At the DFT (r2SCAN) level, MoAlB₄ in P6/mmm, no. 191 shows a root-mean-square Fermi velocity of 5.41 10⁵ m/s.

According to r2SCAN+rVV10 with independent particles and HSE06's gap, where absorption reaches 1 per μm, BaGaGeH in P3m1, no. 156 has a photon energy at which absorption reaches 1 per μm of 0.99 eV.

At the r2SCAN with the coupling to phonons level, La₂RhBi₄ in P-4m2, no. 115 shows a Sommerfeld coefficient γ in r2SCAN of 32.75 mJ/(mol K²).

At the r2SCAN+rVV10, from the Fermi surface level, Ti2Mo3Si3 in Cmcm shows a mean plasma frequency of 3.22 eV.

According to rev-vdW-DF2, LaTeCl in P4/nmm has a density of 5.94 g/cm³ and an energy above competing phases of -21 meV/atom.

According to DFT (r2SCAN), Pd₃Te₂ in R32, no. 155 has a width of the hyperbolic range of photon energy of 0.00 eV, a chroma C* of 10, a lightness L* of 81, a redness a* of -6, a yellowness b* of 9 and a least plasma energy over polarisations of 3.68 eV.

According to DFT (r2SCAN), CsLaF4 in P4/mmm has a density of 4.88 g/cm³, an energy above competing phases of 23 meV/atom and a cohesive energy of 5.32 eV/atom.

According to DFT (r2SCAN), Ti2SbP in P63/mmc has a phonon-limited resistivity at 300 K along the best direction of 27.10 μΩ cm, a ratio of the highest to the lowest resistivity by direction of 1.26, a phonon-limited resistivity at 77 K by Ziman's formula in r2SCAN of 2.88 μΩ cm, a rise of the phonon-limited resistivity with temperature at 300 K in r2SCAN of 0.40 % per K, a Drude lifetime of the electrons at 300 K in r2SCAN of 30.5 fs and a plasma energy in r2SCAN of 2.26 eV.